Calculated properties

Within rev-vdW-DF2, the band of the C-C stretch of CH3 bonded to C (mixed with the N-C stretch of CH3 bonded to N; the higher in wavenumber of 2 such; 2 modes per cell) at the reacting site before the step N-Hf(NH2)(NEtMe)2* + NH3 → N-Hf(NH2)2(NEtMe)* + HNEtMe (earlier: Hf(NEtMe)4 binds at N-H and loses NEtMe as HNEtMe, then NH3 replaces the grafted group's NEtMe with NH2, releasing HNEtMe) on (0001)-oriented β-Si₃N₄ with 6.0 NH₂ and 6.0 NH surface species per nm² (A_cell = 1.5 nm²) (remark: such values missed their lab check in r2SCAN+rVV10) is found to have an intensity-weighted band centre (harmonic) of 1025 cm^-1.
An Au substitutional on Ti in rutile (titanium dioxide) (m = 1 μB (q = 0) and 0 μB (q = -1), metastable geometry for q = 0 and -1) was studied in HSE06 + one-dimensional multiphonon theory (remark: one charge is never the lowest (negative U); depends on the cell's size; a lower state was found; from an extrapolated curve; depends on where the coupling is taken; such values missed their lab check badly, and real capture can be far faster), where its direct non-radiative multiphonon capture cross-section for electrons at room temperature, defect initially in charge state 0 equals 1.1e-17 cm², its direct non-radiative multiphonon capture cross-section for electrons at 150 K, defect initially in charge state 0 equals 5e-18 cm², its direct non-radiative multiphonon capture cross-section for electrons at 450 K, defect initially in charge state 0 equals 2.5e-17 cm², its nonradiative electron capture coefficient at room temperature, direct multiphonon emission, for a center initially in charge state 0 equals 1.4e-10 cm³/s and its apparent activation energy for thermally activated electron capture, from σn(T) near 300 K, capture at charge 0 equals 0.05 eV.
Within DD-PBE0 on HSE06 geometries, a W substitutional on Hf paired with a Ca substitutional on Hf in monoclinic hafnium oxide (charge -2, spin 1, about C1 symmetry, nucleus: Hf with 7 O at 2.04 to 2.24 Å, 3.4 Å from the atom with the most spin) is found to have a N↑ − N↓ in the atom's Voronoi cell of 0.006 electrons.
SiMe3(NMe2) adsorbed on fluorinated bixbyite In2O3(111), with 10.1 F per nm² (coverage 0.56 per nm², intact) was studied in HSE06-D3//r2SCAN+rVV10 (remark: not checked against measurements; one of several forms of this termination), where its ΔE_ads (negative means binding) equals -1.38 eV.
the gas-phase proton-transfer reaction WH₃F₃ + H₂ → WH₄F₂ + HF was studied in ωB97X-D3(BJ), where its molar reaction entropy ΔrS at T = 298 K and p = 1 bar equals 15.1 J/(mol K) and its change in zero-point energy on reaction equals 16.2 kJ/mol.
An Ag substitutional on Si in 4H-silicon carbide (4H polytype, charge +1, spin 1, on the hexagonal site of Si, about C1 symmetry, nucleus: C with 3 Si at 1.85 to 1.86 Å and 1 Ag at 2.15 Å, with the most spin, mean of 2 alike) was studied in r2SCAN on HSE06 geometries, where its N↑ − N↓ in the atom's Voronoi cell equals 0.429 electrons.
layered hexagonal AlN co-doped with 8.33 cat% Ca and 8.33 cat% Zr, held flat (film constrained in plane to the (0001) net of the wurtzite phase, equibiaxial strain -1%, alloy modeled by one Al₄₀Ca₄Zr₄N₄₈ SQS) was studied in r2SCAN (remark: not checked against measurements), where its energy referenced to the wurtzite film equals 436.1 meV per formula unit.
Within ωB97M-V/SMD//B3LYP-D4, the aqueous cleavage of the Si-N bond of Si(NHSiH3)2(NH2)-NHSiH3 (a cluster model of silicon nitride) by HF with H3PO4 (3 further explicit waters, etchant at 1 mol/L, its parts already together, associative path) (remark: this method missed its lab check) is found to have a product complex (PC) electronic energy relative to infinitely separated reactants of -175.0 kJ/mol.
Within RPBE, one Fe atom adsorbed on the (0001) face of Ru whose fcc hollows are saturated with H (surface reaction allowed) (remark: the same calculation in r2SCAN+rVV10 missed its lab check; it reacts with the surface, and a lower structure may well be missing) is found to have an energy required to remove the adatom from the surface to vacuum as a free atom of 2.65 eV.
Within r2SCAN+rVV10, the reaction Cd* + 2 F* + 2 NH3(g) → Cd vacancy + CdF2(NH3)2(g) at a top Cd atom (originally bonded to 7 F) on CdF2(111) (1.50 nm² cell) (remark: not checked against measurements) is found to have an overall ΔE per removed atom of 3.16 eV.
F interstitial in a stack of monoclinic ZrO₂(010) between two TiN(001) electrodes with 5.5 more O per nm² (N = 9.2×10¹³ cm⁻², inside the electrode at 2.4 Å from interface 1) was studied in PBEsol (remark: one site in one model; the defect moves or rebonds away from this site; another form of the defect shifts it differently; only its sign was checked against measurements), where its change in the barrier to electrons at the gate electrode (positive when the effective work function goes up) equals -0.01 eV.
Within ωB97M-V//r2SCAN+rVV10, the etch step CH3F(g) → CH3 (on 1 S) + F (on 1 Zn) (CH3F breaking its C-F bond) on bare zinc-blende ZnS(110) (A = 1.22 nm² per surface cell) (remark: not checked against measurements) is found to have an Ea from the adsorbed state of 1.35 eV, an apparent activation barrier relative to the separated reactants of 0.87 eV, a reverse barrier of 1.19 eV and a max_(i<j) (Ej − Ei) along the reaction path of 1.35 eV.
Within HSE06 on r2SCAN geometries, an O atom (neighbours Ga at 1.84 Å (which has 4 O), In at 2.12 Å (4 O), In at 2.18 Å (5 O); 3.22 Å from the defect) at an O vacancy with one H 2.3 Å away (charge 0; as H on metal; the missing O was bonded to 4 In; the metals nearest to the vacant site are In at 1.9 Å, In at 2.3 Å, In at 2.6 Å, In at 2.8 Å and In at 3.5 Å) in amorphous oxide with a metal composition of In:Ga:Zn = 2:1:1 (remark: not checked against measurements; a learned potential made the glass; this form is never the stable one in HSE06) is found to have a ¹⁷O isotropic hyperfine coupling constant of -61.8 MHz, a ¹⁷O hyperfine tensor eigenvalue closest to zero of -52.1 MHz, a principal ¹⁷O HFCC (middle in magnitude) of -52.4 MHz and a principal value of A(¹⁷O) with the largest magnitude of -80.9 MHz.
An O atom (neighbours Zn at 1.89 Å (which has 4 O), Zn at 1.96 Å (4 O), In at 2.14 Å (5 O); 2.31 Å from the defect) at an O vacancy (charge +2; the missing O was bonded to 2 In and 2 Zn; nearest metals Zn at 2.3 Å, In at 2.3 Å, In at 2.3 Å, Zn at 2.8 Å and Zn at 3.2 Å) in amorphous oxide with a metal composition of In:Ga:Zn = 1:1:2 (broadened by 1 eV, energy scale aligned to the experimental peak of ZnO) was studied in LAK with a full core hole on r2SCAN geometries (remark: such values missed their lab check; a learned potential made the glass), where its photon energy at which the O K-edge absorption cross section first reaches 0.25 Mb equals 531.05 eV, its O K-edge XAS centroid (528–548 eV) equals 538.52 eV, its X-ray absorption peak energy Ep (O K edge, 1st of 4 peaks) equals 532.8 eV, its O K-edge XAS peak position (peak 2 of 4) equals 535.1 eV, its oxygen K-edge NEXAFS peak position (3rd peak out of 4) equals 540.1 eV and its E_peak (O K-edge XAS, peak 4 of 4) equals 544.2 eV.
Mg in an interstitial position in cubic boron arsenide (net charge +2 e) was studied in r2SCAN + T-matrix (remark: not checked against measurements), where its minimum resonant phonon-scattering frequency, sharp or broad, from the phase shifts δ(ω) equals 7.9 THz.
a shorted capacitor of polar (Pca21) Hf0.5Zr0.5O2 (001) between Si-ended CoSi2(001) electrodes (8 cation planes thick, ordered alloy, fluorite-type CoSi2 strained to fit the film, abrupt single-domain model, polarization counted from cubic fluorite, with 1/2 H added for each outermost cation at its top interface) was studied in PBEsol with a finer k-mesh on r2SCAN+rVV10 geometries (remark: not checked against measurements; the electrode is strained by up to 5.1%), where its excess energy of the P↑ state over the P↓ state equals 0.49 J/m².
Na-doped antipolar orthorhombic Pbca HfO₂ with 6.25% Na on the cation sites and 4.69% charge-compensating O vacancies on the O sites (fully relaxed, single Hf₃₀Na₂O₆₁ SQS) was studied in LDA (remark: not checked against measurements), where its short lattice constant of the pseudocubic cell equals 4.945 angstrom, its length of the middle pseudocubic axis equals 5.050 angstrom and its length of the longest pseudocubic cell edge equals 5.168 angstrom.
The band of the bend of OH bonded to Hf and Si (one mode per cell) at the reacting site after the step O-HfBr3* + H → O-HfBr2* + HBr (earlier: HfBr4 binds at O-H and loses Br as HBr) on (101)-oriented alpha-cristobalite SiO₂ with 4.9 Q3 Si-OH surface sites per nm² (A_cell = 1.6 nm²) was studied in rev-vdW-DF2 (remark: not checked against measurements; the product may have lower forms), where its infrared intensity per cell for polarization perpendicular to the surface equals 95 km/mol.
Within PBEsol on HSE06 geometries, H in an interstitial position paired with H in an interstitial position in theta-alumina (charge -1, spin 1/2, about C1 symmetry, nucleus: Al with 4 O at 1.76 to 1.83 Å and 1 H at 2.00 Å, 2.0 Å from the atom with the most spin) (remark: this charge is never the stable one; the isotropic part lacks core polarization) is found to have a ²⁷Al Fermi contact coupling A_iso of 25.8 MHz and a b(²⁷Al) = (A∥ − A_iso)/2 of 7.72 MHz.
Within BEEF-vdW on rev-vdW-DF2 geometries, an ordered monolayer of the phosphonic acid C8H19O3P (R-PO(OH)2 → RPO3H* + ½ H2, R = octyl) on pristine (110) facet of Ta (remark: not checked against measurements; a small difference, which magnifies errors) is found to have an incremental reaction energy per added molecule (3.72 → 4.35 nm⁻², negative if exothermic) of -3.8 eV and an incremental reaction energy per added molecule (4.35 → 5.21 nm⁻², negative if exothermic) of -1.0 eV.
Within binary-encounter-Bethe (BEB) theory on G0W0 levels//ωB97X-D3(BJ), gaseous Ru(CO)4(CNMe) (name: tetracarbonyl(methyl isocyanide)ruthenium) (remark: not checked against measurements) is found to have a total electron ionization cross section at 8 eV of 0.0975 Å², a total electron ionization cross section at 10 eV of 0.902 Å², a total electron ionization cross section at 12 eV of 1.95 Å², a total electron ionization cross section at 15 eV of 3.57 Å², a total electron ionization cross section at 20 eV of 8.31 Å² and a total electron ionization cross section at 30 eV of 16.0 Å².
Within LAK on r2SCAN geometries, an O atom (bonded to 3 Ga; 3.70 Å from the defect) at interstitial H (charge -1; as a hydroxyl; nearest metals Ga at 2.4 Å, Ga at 2.4 Å, Ga at 2.9 Å, Ga at 3.3 Å and Ga at 3.4 Å) in Ga₂O₃ in the amorphous phase (remark: such values missed their lab check; a learned potential made the glass; metals trap two of the electrons; includes a lasting rearrangement of the glass) is found to have an oxygen-17 quadrupolar coupling C_Q of 5.60 MHz.
Within r2SCAN+rVV10 with HSE06 band edges, a Fe substitutional on Mg in CdMg₃Te₄ [P4̄3m, no. 215] (ordered alloy) (remark: such peaks were too low in GaN; this method missed its lab check on levels) is found to have an emission peak energy for radiative electron capture in charge state +1 of 1.71 eV.
Ag located at the Σ5 (001) twist grain boundary of fcc Ir (solute coverage of one atom per 0.74 nm²) was studied in RPBE (remark: only its sign in r2SCAN was checked against measurements), where its change in Griffith work of interfacial separation per solute atom (Rice-Wang, negative if embrittling), solute at the energetically preferred site on either fracture surface equals -1.20 eV.
Within rev-vdW-DF2 with HSE06 band edges, a B substitutional on Pb in rock salt lead selenide (chemical potentials referenced to the elemental phases) (remark: not checked against measurements) is found to have a formation energy for EF in the middle of the band gap of 2.42 eV and a defect charge state q (EF at midgap) of 1 e.
the reaction Sc(Me-amd)3* → Sc(Me-amd)2* + Me-amd* on Sc/Si-terminated ScSi(010) (axes c < a < b) (Me-amd: N,N'-dimethylacetamidinate) was studied in rev-vdW-DF2 (remark: DFT didn't follow the whole path), where its stretched Sc-N bond length in the TS geometry (bond breaking) equals 3.28 angstrom, its ν_imag of the transition state (magnitude, slab frozen) equals 42 cm^-1, its net adsorbate charge at the transition state from Bader analysis equals -1.57 e and its ZPE correction to the forward barrier equals -0.09 eV.
A Hf atom (bonded to 7 O at 2.05 to 2.50 Å and 1 Cl at 2.38 Å; bonded to the added Cl; 2.8 Å into the amorphous HfO2 from the interface) at an O dangling bond (backed by one Hf) with Cl in place of the O (charge 0; 1.2 Å into the amorphous HfO2 from the interface) in a stack of single-layer WSe₂ with an amorphous HfO₂ overlayer was studied in HSE06 ΔSCF on HSE06+D3(BJ) geometries (remark: atoms' shifts narrowly missed their lab check; one small model of the interface; the frozen core made Hf's shifts 21% too large in test molecules), where its ΔEB(Hf 4f) referenced to the average line position inside the a-HfO₂ layer without the defect equals 0.04 eV.
a single interstitial Ni atom in a-Ni₅₀Ta₅₀ (relaxed from the largest voids, site-averaged) was studied in r2SCAN (remark: a learned potential made the glass), where its QB(Ni) at the TS of the lowest-Ea hop equals -0.71 e, its atomic volume of Ni from Bader analysis, saddle point of the easiest hop equals 13.0 Å^3, its Ni magnetic moment at the saddle point of the easiest hop equals 0 Bohr magnetons and its nearest-neighbour distance of Ni at the saddle point of the lowest-barrier hop equals 2.24 angstrom.
Within r2SCAN ΔSCF on HSE06 geometries, a Si atom (bonded to 1 H at 1.46 Å, 2 O at 1.61 to 1.66 Å and 1 N at 1.73 Å; bonded to the added H; 1.8 Å into the amorphous SiO2 from the interface at the Si face (0001) of 4H-SiC) at an O vacancy with added 2 H (charge +2; 1.3 Å into the amorphous SiO2 from the interface at the Si face (0001) of 4H-SiC) in a stack of N-incorporated SiO₂ on the polar surfaces of 4H-SiC (remark: atoms' shifts narrowly missed their lab check; one small model of the interface; the frozen core made Si's shifts 12% too large in test molecules) is found to have a Si 2p CLS vs. the same atom with the defect absent of 0.03 eV.
A Zn atom (neighbours O at 1.96, 2.00 and 2.03 Å; H at 1.57 Å; nearest metal Zn at 2.72 Å; 1.57 Å from the defect) at an O vacancy with one H 2.3 Å away (charge +1; as H on metal; the missing O was bonded to 1 In, 1 Ga and 2 Zn; the metals nearest to the vacant site are Ga at 2.0 Å, Zn at 2.2 Å, Zn at 2.4 Å, In at 3.0 Å and Ga at 3.1 Å) in InGaZnO₄ in the amorphous phase was studied in LAK ΔSCF on r2SCAN geometries (remark: not checked against measurements; a learned potential made the glass; without the cell's charged background, about 0.2 eV higher per unit of positive charge), where its XPS chemical shift ΔEb of the Zn 2p level relative to its mean in the defect-free film equals 0.07 eV.
An O atom (bonded to 1 In and 2 Ga; 1.79 Å from the defect) at interstitial H (charge +1; as a hydroxyl; nearest metals In at 2.4 Å, In at 2.4 Å, In at 2.7 Å, Ga at 2.7 Å and Ga at 2.9 Å) in In-Ga-O in the amorphous phase (In:Ga at. ratio 2:1) was studied in r2SCAN (remark: not checked against measurements; a learned potential made the glass; without the cell's charged background, about 0.2 eV higher per unit of positive charge; with the core hole its sign may differ), where its initial-state oxygen 1s core-electron binding energy minus its mean value in the film without defects equals -0.19 eV and its initial-state chemical shift of the O 1s XPS binding energy from the same atom's defect-free value equals 0.18 eV.
CHOH adsorbed on Mo(321) precovered with 1.8 acac per nm² (1.67 nm² cell, acac: acetylacetonate) was studied in RPBE//rev-vdW-DF2 (remark: the same calculation in rev-vdW-DF2 missed its lab check on clean surfaces; the layer has a lower arrangement that the search missed), where its ΔE_form with CH₄, H₂O and H₂ gases as the energy reference equals 1.79 eV.